First-principles data

DFT-r2SCAN gives Ca4Al6O13 (space group I-43m) a formation energy of -3.28 eV per atom.
vdW-DF-cx predicts that tetragonal Bi1 F2 O1 Tl1 (space group #129) has a formation energy of -1.80 eV per atom.
DFT-r2SCAN gives hexagonal Rh-Al compound RhAl3 (space group #194) a formation energy of -0.69 eV per atom.
DFT-PBEsol predicts that orthorhombic B5 C1 Ni2 Tb1 (space group #38) has a formation energy of -0.38 eV per atom.
DFT-r2SCAN gives orthorhombic Sr-Pt-Al compound SrPtAl (space group #62) a formation energy of -0.89 eV per atom.
DFT-r2SCAN gives o-ScRuSi a formation energy of -0.93 eV per atom.
DFT-PBE predicts that Ca3Au4 (space group Pmma) has a formation energy of -0.76 eV per atom.
HSE06+D3 predicts that tetragonal AgCuAl2Te4 (silver copper aluminum telluride) (space group #82) has a formation energy of -0.39 eV per atom.
DFT-r2SCAN predicts that tetragonal Cu2BeTe2 (copper beryllium telluride) (space group #115) has a formation energy of -0.04 eV per atom.
r²SCAN+rVV10 gives hexagonal Mo2N3 (molybdenum nitride) (space group #187) a formation energy of -0.47 eV per atom.
DFT-r2SCAN predicts that tetragonal Pd8Sb (palladium antimonide) (space group #139) has a formation energy of -0.21 eV per atom.
r²SCAN+rVV10 gives tetragonal Zr5Te4 (zirconium telluride) (space group #87) a formation energy of -0.98 eV per atom.
DFT-r2SCAN gives elpasolite Cs2NaScBr6 a formation energy of -2.03 eV per atom.
DFT-PBE predicts that cubic V-Zn compound VZn3 (space group #221) has a formation energy of -0.05 eV per atom.
DFT-r2SCAN gives cubic La-Eu-Al compound LaEuAl4 (space group #216) a formation energy of -0.50 eV per atom.
DFT-r2SCAN predicts that orthorhombic ZrRhP (zirconium rhodium phosphide) (space group #62) has a formation energy of -1.39 eV per atom.